DFT results

Calculations on Ga2AsSb(001) with a PtIn2 overlayer with r²SCAN with HSE06 band edges (remark: this method failed its lab check) yield an electron Schottky barrier of 0.23 eV and a hole Schottky barrier of 0.18 eV.

With r²SCAN+rVV10 with HSE06 band edges, we obtain for tetragonal Pb2ZrTiO6(110) [perovskite (100)] covered by hexagonal Ho(10-10) (remark: this method failed a lab check: a barrier's change between two metals on one substrate; 4f levels left out) an electron Schottky barrier of 0.20 eV.

With r²SCAN with hybrid band edges, we obtain for a-Sr0.8Mg0.2O/4H-SiC (remark: a learned potential made the glass; this method failed a lab check: barrier for electrons) a conduction band offset (Sr0.8Mg0.2O minus 4H-SiC) of -0.021 eV.

With r²SCAN with HSE06 band edges, we obtain for InGaAs2(001) with a Pt overlayer (remark: this method failed a lab check: a barrier's change between two contacts on one III–V crystal; this method failed a lab check: a barrier's change between two nitrides or other such compounds on Si or Ge) an electron Schottky barrier of -0.04 eV and a hole Schottky barrier of 0.56 eV.

With r²SCAN+rVV10 with HSE06 band edges, we obtain for Fm-3m NbN(100) on Pnma BiF3(010) (remark: this method failed a lab check: a barrier's change between two metals on one substrate) an electron Schottky barrier of 0.07 eV.

With r²SCAN with HSE06 band edges, we obtain for Cd2SeTe(001) with a Zr2Rh overlayer (remark: this method failed its lab check) an electron Schottky barrier of -0.10 eV and a hole Schottky barrier of 1.20 eV.

With r²SCAN+rVV10 with HSE06 band edges, we obtain for the Pt(111)/ML Bi2Se3 contact (remark: this method failed a lab check: a barrier's change between two contacts, against spectra) an electron Schottky barrier of -0.613 eV.

Calculations on tetragonal TlInSe2(110) covered by cubic YNi2(100) with r²SCAN+rVV10 with HSE06 band edges (remark: this method failed a lab check: a barrier's change between two metals on one substrate) yield an electron Schottky barrier of -0.07 eV.

Calculations on monolayer Bi2Te3 on TiN(110) with r²SCAN+rVV10 with HSE06 band edges (remark: this method failed a lab check: a barrier's change between two contacts, against spectra) yield an electron Schottky barrier of -1.038 eV and a hole Schottky barrier of 1.476 eV.

With r²SCAN+rVV10 with HSE06 band edges, we obtain for Fm-3m Pb(111) on Pbca PdSe2(001) (remark: this method failed a lab check: a barrier's change between two metals on one substrate) an electron Schottky barrier of 0.16 eV.

Calculations on a-Ti0.9Ga0.1O1.95/4H-SiC with r²SCAN with hybrid band edges (remark: a learned potential made the glass; this method failed a lab check: barrier for electrons) yield a conduction band offset (Ti0.9Ga0.1O1.95 minus 4H-SiC) of -0.402 eV.

Calculations on a Ga(010)/Si3N4(10−10) (α-silicon nitride structure) stack with r²SCAN+rVV10 with HSE06 band edges yield an electron Schottky barrier of 3.62 eV.

Calculations on GaN(000-1) with a GdB2 overlayer with r²SCAN with HSE06 band edges (remark: this method failed its lab check; 4f levels left out) yield an electron Schottky barrier of -0.17 eV.

With r²SCAN+rVV10 with HSE06 band edges, we obtain for orthorhombic Cd2GeAs4(001) covered by cubic LaMg2(111) (remark: this method failed a lab check: a barrier's change between two metals on one substrate) an electron Schottky barrier of 0.28 eV and a hole Schottky barrier of 0.45 eV.

Calculations on a-Sc0.9Ta0.1O1.6/GaN with r²SCAN with hybrid band edges (remark: a learned potential made the glass; this method failed a lab check: barrier for electrons) yield a conduction band offset (Sc0.9Ta0.1O1.6 minus GaN) of 1.527 eV.

With r²SCAN+rVV10 with HSE06 band edges, we obtain for P-62m TaN(10-10) on P-3m1 SnSe2(0001) (remark: this method failed a lab check: a barrier's change between two metals on one substrate) an electron Schottky barrier of 0.20 eV and a hole Schottky barrier of 1.06 eV.

Calculations on NiSi on β-Ga2O3(100) with r²SCAN with HSE06 band edges (remark: this method failed its lab check) yield an electron Schottky barrier of 0.51 eV and a hole Schottky barrier of 3.67 eV.

With r²SCAN with hybrid band edges, we obtain for amorphous Sr0.8Ga0.2O1.1 on 4H-SiC (remark: a learned potential made the glass; this method failed a lab check: barrier for electrons) a conduction band offset (Sr0.8Ga0.2O1.1 minus 4H-SiC) of -0.054 eV.

With r²SCAN+rVV10 with HSE06 band edges, we obtain for Im-3m Nb(100) on C2/c BiVO4(010) (remark: this method failed a lab check: a barrier's change between two metals on one substrate) an electron Schottky barrier of 0.54 eV.

With r²SCAN+rVV10 with HSE06 band edges, we obtain for a NiAl(110)/AlPO4(10−12) (berlinite structure) stack an electron Schottky barrier of 3.00 eV.

Calculations on cubic Bi4Ge3O12(100) covered by hexagonal Cd(0001) with r²SCAN+rVV10 with HSE06 band edges (remark: this method failed a lab check: a barrier's change between two metals on one substrate) yield an electron Schottky barrier of 1.25 eV.

Calculations on a-Ti0.9Sc0.1O1.95/ML WSe2 with r²SCAN with hybrid band edges (remark: a learned potential made the glass; this method failed its lab check) yield a conduction band offset (Ti0.9Sc0.1O1.95 minus WSe2) of -0.172 eV.

Calculations on YPd3 on In2AsP(001) with r²SCAN with HSE06 band edges (remark: this method failed its lab check) yield an electron Schottky barrier of -0.20 eV and a hole Schottky barrier of 0.96 eV.

Calculations on InAlAs2(110) with a HfGe overlayer with r²SCAN with HSE06 band edges (remark: this method failed its lab check) yield an electron Schottky barrier of 0.36 eV.

Calculations on the TaN(110)/ML BiOI contact with r²SCAN+rVV10 with HSE06 band edges (remark: the sheet didn't stay whole; this method failed a lab check: a barrier's change between two contacts, against spectra) yield an electron Schottky barrier of -0.744 eV.

With r²SCAN+rVV10 with HSE06 band edges, we obtain for rhombohedral GaF3(0001) covered by rhombohedral As(0001) (remark: this method failed a lab check: a barrier's change between two metals on one substrate) an electron Schottky barrier of 0.21 eV.

Calculations on cubic Bi4Ge3O12(110) covered by cubic Ba3SnO(110) with r²SCAN+rVV10 with HSE06 band edges (remark: this method failed a lab check: a barrier's change between two metals on one substrate) yield an electron Schottky barrier of 1.73 eV.

With r²SCAN+rVV10 with HSE06 band edges, we obtain for cubic Bi4Si3O12(100) covered by cubic TmIn3(100) (remark: this method failed a lab check: a barrier's change between two metals on one substrate; 4f levels left out) an electron Schottky barrier of 2.11 eV.

Calculations on the Hf(0001)/ML PbI2 contact with r²SCAN+rVV10 with HSE06 band edges (remark: the sheet didn't stay whole; this method failed a lab check: a barrier's change between two contacts, against spectra) yield an electron Schottky barrier of 1.234 eV.

With r²SCAN with HSE06 band edges, we obtain for CdTe(001) with a Ho overlayer (remark: this method failed a lab check: a barrier's change between two contacts on one III–V crystal; this method failed a lab check: a barrier's change between two nitrides or other such compounds on Si or Ge; 4f levels left out) an electron Schottky barrier of -0.19 eV and a hole Schottky barrier of 1.43 eV.

With r²SCAN+rVV10 with HSE06 band edges, we obtain for the Au(111)/ML BiOI contact (remark: this method failed a lab check: a barrier's change between two contacts, against spectra) an electron Schottky barrier of -0.328 eV.

With r²SCAN+rVV10 with HSE06 band edges, we obtain for Pnma NiSi(001) on Pbcn BiVO4(010) (remark: this method failed a lab check: a barrier's change between two metals on one substrate) an electron Schottky barrier of 0.40 eV.